Relaxed structures from a DFT study of the reaction TiCpCl3* → TiCl3* + (Cp)* on Al-terminated γ-TiAl(110) precovered with 5.8 C2H5 per nm²

They can include metastable forms and reference structures, such as a clean host or a free molecule. Learned potentials proposed many of the starting structures, and made any amorphous part.

A slab (Al48C16H40Ti36), relaxed in rev-vdW-DF2 with the first 48 atoms held:
140
Lattice="12.1905 0 0 -4.0635 11.2331 0 0 0 30" pbc="T T F"
Al 0 1.404 6
Al 4.064 1.404 6
Al 8.127 1.404 6
Al 0 4.212 6
Al 4.064 4.212 6
Al 8.127 4.212 6
Al 0 7.021 6
Al 4.064 7.021 6
Al 8.127 7.021 6
Al 0 9.829 6
Al 4.064 9.829 6
Al 8.127 9.829 6
Ti 2.032 0 7.404
Ti 6.095 0 7.404
Ti 10.159 0 7.404
Ti 2.032 2.808 7.404
Ti 6.095 2.808 7.404
Ti 10.159 2.808 7.404
Ti -2.032 5.617 7.404
Ti 2.032 5.617 7.404
Ti 6.095 5.617 7.404
Ti -2.032 8.425 7.404
Ti 2.032 8.425 7.404
Ti 6.095 8.425 7.404
Al 0 1.404 8.808
Al 4.064 1.404 8.808
Al 8.127 1.404 8.808
Al 0 4.212 8.808
Al 4.064 4.212 8.808
Al 8.127 4.212 8.808
Al 0 7.021 8.808
Al 4.064 7.021 8.808
Al 8.127 7.021 8.808
Al 0 9.829 8.808
Al 4.064 9.829 8.808
Al 8.127 9.829 8.808
Ti 2.032 0 10.212
Ti 6.095 0 10.212
Ti 10.159 0 10.212
Ti 2.032 2.808 10.212
Ti 6.095 2.808 10.212
Ti 10.159 2.808 10.212
Ti -2.032 5.617 10.212
Ti 2.032 5.617 10.212
Ti 6.095 5.617 10.212
Ti -2.032 8.425 10.212
Ti 2.032 8.425 10.212
Ti 6.095 8.425 10.212
Al 4.025 1.354 11.575
Al 8.14 1.449 11.602
Al 0.02 4.202 11.618
Al 4.043 4.232 11.558
Al 0.011 7.02 11.608
Al 4.083 7.056 11.568
Al 8.106 9.822 11.617
Al 4.089 9.901 11.641
Al 0.013 1.383 11.657
Al 8.113 6.987 11.707
Al -0.021 9.798 11.661
Al 8.151 4.184 11.778
Ti 2.092 2.785 12.925
Ti 2.139 5.66 12.928
Ti 6.035 0.023 12.964
Ti 5.856 2.843 12.982
Ti 2.104 8.462 12.974
Ti 6.032 8.474 12.996
Ti -1.897 5.583 13.056
Ti 5.999 5.625 13.066
Ti -2.04 8.357 13.058
Ti -2.07 11.127 13.071
Ti 10.167 0.177 13.215
Ti 10.453 2.756 13.349
Al 7.821 1.557 14.158
Al 4.034 1.36 14.302
Al 0.291 4.325 14.333
Al 0.15 7.031 14.291
Al 4.056 7.076 14.281
Al 7.991 9.708 14.276
Al 3.979 9.895 14.625
Al 3.868 4.23 14.703
Al 0.534 1.564 14.818
H -1.493 8.79 14.894
C -2.247 9.66 14.994
Al 0.981 9.835 15.034
H -1.609 10.611 14.98
Al 7.066 7.075 15.109
H 9.909 0.511 15.247
H 9.698 3.49 15.187
Al 6.796 4.138 15.151
C 10.597 1.415 15.283
C 9.88 2.609 15.892
H 11.278 1.056 16.084
H 8.895 2.341 16.307
C -2.7 9.49 16.466
H 2.034 0.707 16.676
C 1.32 1.546 16.698
H 1.966 2.44 16.681
H 10.473 3.069 16.698
C 3.616 4.51 16.715
H 2.048 6.042 16.719
H -2.772 8.419 16.693
C 4.101 9.87 16.656
H 8.501 9.933 16.677
H 1.423 4.401 16.889
H 4.882 7.848 16.934
H 5.042 10.373 16.948
H 4.402 5.218 17.033
H 3.122 7.938 16.989
H -0.3 8.781 16.978
C 0.585 9.439 16.959
H 7.229 1.492 17.081
C 6.975 3.687 17.11
C 7.291 7 17.124
H 3.291 10.498 17.067
H 5.556 2.027 17.169
H 3.835 3.565 17.244
C 2.263 5.061 17.174
H 1.416 8.772 17.244
H -2.005 9.955 17.177
H 6.452 6.313 17.334
H 8.187 6.384 17.325
C 4.041 8.473 17.275
C 6.573 2.268 17.514
H 7.984 3.937 17.483
H 6.303 4.393 17.623
H 3.795 0.099 17.712
H 6.713 9.054 17.75
C 0.516 1.514 18
C 0.456 10.555 18.003
H -0.175 0.653 18.055
H -0.092 2.424 18.128
C 7.212 8.155 18.144
H 1.417 11.065 18.158
H 2.211 5.183 18.27
H 4.08 8.482 18.379
H 8.206 8.461 18.495
H 6.593 2.126 18.609
H 1.168 1.446 18.888
H 6.648 7.848 19.038
H 0.138 10.161 18.984
